## monoclinic In₃Ga₄AlSb₈ [Cm], neutral antisite Sb on the In sublattice (site 1 of 3), 48-atom host supercell
LDA results
remark: doubtful: the moment doesn't fit the electron count, so bands are partly filled on this k-mesh
theoretical gap between the highest occupied and lowest unoccupied levels: 0.000 eV

## monoclinic In₂Ga₂BAs₅ [Cm]
LDA results
theoretical gap between the highest occupied and lowest unoccupied levels: 0.032 eV

## karrooite (MgTi2O5) [Cmcm], Ir substituting for Ti, 1 in 12
GGA-PBEsol results
theoretical gap between the highest occupied and lowest unoccupied levels: 0.247 eV

## AuGaS2 [R-3m], Br substituting for S, 12.5% Br
vdW-DF3-opt2 results
theoretical gap between the highest occupied and lowest unoccupied levels: 0.000 eV

## monoclinic Sb₂AsS₂ [C2/m], Pb substitutional on As, substitution level 1/6
vdW-DF-cx results
theoretical gap between the highest occupied and lowest unoccupied levels: 0.000 eV

## chalcopyrite CdSnP₂, Pd substitutional on Sn, substitution level 1/8
vdW-DF3-opt1 results
theoretical gap between the highest occupied and lowest unoccupied levels: 0.000 eV

## triclinic Pb₈S₅Se₃ [P1̄]
GGA-PBEsol results
theoretical gap between the highest occupied and lowest unoccupied levels: 0.172 eV
theoretical maximum bandgap in the neighbourhood of the Fermi energy: 0.387 eV

## cubic La₂Hf₃O₉ [I23], In substitutional on Hf, substitution level 1/6
GW (G0W0@r²SCAN) results
theoretical gap between the highest occupied and lowest unoccupied levels: 2.043 eV

## monoclinic GaAl₃N₄ [Cc], neutral Al vacancy (site 2 of 3), 32-atom host supercell
HSEsol results
theoretical gap between the highest occupied and lowest unoccupied levels: 1.393 eV
net magnetic moment of the simulation cell (spin only): 1 μ_B
largest single-site spin moment (m_max): 0.556 μ_B

## tetragonal Li₂TlAlSe₄ [I4̄], neutral Tl vacancy, 40-atom host supercell
r²SCAN0 results
theoretical gap between the highest occupied and lowest unoccupied levels: 1.892 eV
net magnetic moment of the simulation cell (spin only): 1 μ_B
largest single-site spin moment (m_max): 0.287 μ_B

## orthorhombic CuSiO₃ [Pmma]
LDA+U results
remark: not the ground state
theoretical gap between the highest occupied and lowest unoccupied levels: 1.638 eV

## orthorhombic MgHg₃Se₂Te₂ [Cmm2], As substitutional on Se, substitution level 1/8
GGA-PBEsol results
theoretical gap between the highest occupied and lowest unoccupied levels: 0.000 eV

## Sc5Al3N8 [P4mm]
LDA results
theoretical gap between the highest occupied and lowest unoccupied levels: 0.150 eV

## rhombohedral perovskite BiAlO₃, Er substitutional on Bi, substitution level 1/8
HSE results
theoretical gap between the highest occupied and lowest unoccupied levels: 4.200 eV
net magnetic moment of the simulation cell (spin only): 3 μ_B
largest single-site spin moment (m_max): 2.975 μ_B

## chalcopyrite CdSiAs2 [I-42d], Sb substituting for Cd, 1 in 8
HSE results
theoretical gap between the highest occupied and lowest unoccupied levels: 0.000 eV

## monoclinic YInGeS₄ [P2₁], Cl substitutional on S (site 1 of 4), substitution level 1/16
GGA-PBEsol results
theoretical gap between the highest occupied and lowest unoccupied levels: 0.054 eV

## orthorhombic ZrIBr₂ [Amm2], Cl substitutional on I, substitution level 1/8
HISS results
theoretical gap between the highest occupied and lowest unoccupied levels: 1.279 eV

## SiSn [C2], Sb substituting for Sn (site 3 of 5), 1 in 15
r²SCAN-L results
theoretical gap between the highest occupied and lowest unoccupied levels: 0.000 eV

## monoclinic Mg₂HgZn₃S₆ [Cm], Sb substitutional on Zn (site 3 of 3), substitution level 1/9
evGW0@r²SCAN results
theoretical gap between the highest occupied and lowest unoccupied levels: 1.410 eV

## CaNi4O8 [R-3m]
r²SCAN+rVV10 results
theoretical gap between the highest occupied and lowest unoccupied levels: 0.079 eV

## rhombohedral KZn₄P₃ [R3̄m], S substitutional on P (6-fold site), substitution level 1/12
LDA results
theoretical gap between the highest occupied and lowest unoccupied levels: 0.000 eV

## orthorhombic Sn₃Ge₃Si₂ [Pmm2], Pb substitutional on Sn (next to 4 Si), substitution level 1/12
mBEEF results
theoretical gap between the highest occupied and lowest unoccupied levels: 0.000 eV

## zinc-blende HgSe [F4̄3m], Te substitutional on Hg, substitution level 1/27
LDA results
theoretical gap between the highest occupied and lowest unoccupied levels: 0.000 eV

## tetragonal Cd₄OF₆ [P4₂/nmc], S substitutional on F (site 1 of 2), substitution level 1/24
r²SCAN+rVV10 results
theoretical gap between the highest occupied and lowest unoccupied levels: 0.562 eV

## ZnGeO₃ ilmenite, Cr substitutional on Zn, substitution level 1/8
HSE results
theoretical gap between the highest occupied and lowest unoccupied levels: 0.817 eV
net magnetic moment of the simulation cell (spin only): 4 μ_B
largest single-site spin moment (m_max): 3.652 μ_B

## SnSb2Te4 [R-3m], Tl substituting for Sn, 1 in 4
rVV10 results
theoretical gap between the highest occupied and lowest unoccupied levels: 0.000 eV

## MoTe₂, Al substitutional on Mo in a sheet, dopant: Al, 25%
HSE results
remark: doubtful: the moment doesn't fit the electron count, so bands are partly filled on this k-mesh
theoretical gap between the highest occupied and lowest unoccupied levels: 0.000 eV
net magnetic moment of the simulation cell (spin only): 2 μ_B
largest single-site spin moment (m_max): 0.475 μ_B

## tetragonal In₂Ga₂AlSb₅ [I4̄m2], Si substitutional on Ga, substitution level 1/6
WC results
theoretical gap between the highest occupied and lowest unoccupied levels: 0.000 eV

## cubic Li₂ZnSi [F4̄3m]
GGA-PBEsol results
theoretical gap between the highest occupied and lowest unoccupied levels: 0.155 eV

## monoclinic Nb₂AsP [C2], C substitutional on P (site 2 of 2), substitution level 1/9
HSE results
theoretical gap between the highest occupied and lowest unoccupied levels: 0.000 eV

## gamma-GaSe, Zn substitutional on Se (site 2 of 2), substitution level 1/14
RS-DDH results
theoretical gap between the highest occupied and lowest unoccupied levels: 0.802 eV
net magnetic moment of the simulation cell (spin only): 2 μ_B
largest single-site spin moment (m_max): 0.216 μ_B

## TlSe-type InGaTe2 [I4/mcm]
optB86b-vdW results
theoretical gap between the highest occupied and lowest unoccupied levels: 0.000 eV